Ca2PdAuP2 (space group P-6m2) was studied in r2SCAN, where its compression modulus equals 83 GPa.